First-principles data

Task: estimate the rev-vdW-DF2 result for the reaction ZrBr4* + Si* → ZrBr3* + SiBr* on Si-terminated ZrSi2(021) (axes c < a < b) (remark: the saddle has no imaginary mode on a rigid slab).
Answer: Zr-Br distance in the transition state (breaking bond) 3.19 Å, Br-Si distance in the transition state (forming bond) 3.28 Å, net Bader charge on the adsorbate in the transition state -0.50 e and zero-point correction to the forward barrier -0.01 eV